Calculated properties

Compound & Space group & Method & cV(298 K) [J/g·K] \\
\hline
Mg2PdF8 & C2/m & r2SCAN meta-GGA & 0.716 \\
Y2ZrS5 & #62 & r2SCAN meta-GGA & 0.423 \\